First-principles data

| crystal | symmetry | system | method | remark | highest zone-center phonon frequency [cm-1] |
|---|---|---|---|---|---|
| Mg4STe3 | R3m | - | GGA-PBEsol | without LO-TO splitting | 359 |
| tetragonal Au2CuTiTe4 | I-42m, #121 | - | GGA-PBEsol | without LO-TO splitting | 271 |
| orthorhombic HfZr2Ru4Ge2Si2 | Immm, #71 | - | GGA-PBEsol | without LO-TO splitting | 429 |
| USi3 | Pm-3m | - | PET-OMat-S (machine-learned potential) | without LO-TO splitting | 334 |
| rhombohedral MgCoNi3O8 | R-3m, #166 | - | r²SCAN | without LO-TO splitting | 647 |
| cubic NaBaTiBiO6 | F-43m, #216 | - | MACE-MPA-0 (machine-learned potential) | without LO-TO splitting | 708 |
| rhombohedral La6IrO12 | R-3, #148 | - | SevenNet-l3i5+D3(BJ) (machine-learned potential) | without LO-TO splitting | 593 |
| NaLi2LuP2 | P-3m1 | - | MACE-MPA-0 (machine-learned potential) | without LO-TO splitting | 457 |
| hexagonal Mg2PtAl | P63/mmc, #194 | - | EAM (force field) | without LO-TO splitting | 288 |
| tetragonal Fe3Co4Ga | P4/mmm, #123 | - | PET-OMat-S (machine-learned potential) | without LO-TO splitting | 294 |
| tetragonal K2BaSiSe4 | I-42m, #121 | - | PBEsol+D3 | without LO-TO splitting | 407 |
| rhombohedral AsCl3 | R-3, #148 | under an applied pressure of 2 GPa | DFT-LDA | doubtful: it relaxed to a cell whose proportions differ from the given one's by over 8%; without LO-TO splitting | 316 |
| Pt2FePd | Imm2 | - | SevenNet-0 (machine-learned potential) | without LO-TO splitting | 209 |
| rhombohedral BeZn3Te3S | R3m, #160 | - | PET-OMAD-S (machine-learned potential) | without LO-TO splitting | 450 |
| YRu2Li3 | P6/mmm | - | PET-OMat-S (machine-learned potential) | without LO-TO splitting | 593 |
| tetragonal Ru2NiSn | P4/mmm, #123 | - | GGA-PBEsol | without LO-TO splitting | 275 |
| cubic MgZn3Se4 | P-43m, #215 | - | DFT-LDA | without LO-TO splitting | 312 |
| tetragonal MnCo4Ni4 | I4/mmm, #139 | - | MEAM (force field) | without LO-TO splitting | 284 |
| tetragonal TlSe | - | - | r²SCAN | without LO-TO splitting | 194 |
| monoclinic C13H10N4S5 | C2, #5 | under an applied pressure of 1 GPa | PET-OMat-S+D3(BJ) (machine-learned potential) | without LO-TO splitting | 3182 |
| hexagonal ScPo | P63/mmc, #194 | - | HSE | without LO-TO splitting | 180 |
| triclinic C3S8 | P-1, #2 | - | rVV10 | without LO-TO splitting | 1392 |
| ScInAl2N4 | P4/mmm | - | PET-MAD-S 1.6 (machine-learned potential) | without LO-TO splitting | 677 |
| orthorhombic MnSn6 | Cmcm, #63 | - | PET-OMat-S (machine-learned potential) | without LO-TO splitting | 177 |